DFT results

Al3PtRhRu (P4mm); DFT (LDA); electronic DOS in a window of about ±0.2 eV centered on the Fermi energy: 0.235 states/eV per atom
CrTa4W (P4/mmm); DFT (PBEsol); electronic DOS in a window of about ±0.2 eV centered on the Fermi energy: 1.055 states/eV per atom